Ca$_2$InPt$_2$ [C2/c], (100) face, film 19.3 angstroms in thickness by optB88-vdW (remark: doubtful: it includes the strain energy of another functional's geometry) → surface energy 1.13 J/m2
CaTaIr [P4/nmm], (100) surface, 11.1 Å film by PET-MAD-S 1.6 (machine-learned potential) → surface energy 1.69 J/m2
CoNiRu$_2$ [R$\bar{3}$m], (11$\bar{2}$0) face, film 6.5 angstroms in thickness by MACE-MPA-0 (machine-learned potential) → surface energy 2.45 J/m2
ordered In$_{0.5}$Al$_{0.5}$As$_{0.5}$Sb$_{0.5}$ [Pmmn], (100) face, film 22.5 angstroms in thickness by HSE (remark: doubtful: it includes the strain energy of another functional's geometry) → surface energy 0.24 J/m2
copper(III) oxide (Cu$_2$O$_3$) [Fdd2], (110) face, film 11.2 angstroms in thickness by r2SCAN+rVV10 → surface energy 1.78 J/m2
Ni$_2$Pt [C2/m], (100) face, film 15.4 angstroms in thickness by MEAM (force field) → surface energy 2.18 J/m2
Rb2Pd3S4 [Fddd], (010) surface, 5.4 Å film by r²SCAN → surface energy 0.79 J/m2
Cl$_4$HgIn$_2$Pb [C2/m], (010) face, film 10.8 angstroms in thickness by r2SCAN+SOC (remark: doubtful: it includes the strain energy of another functional's geometry) → surface energy 0.19 J/m2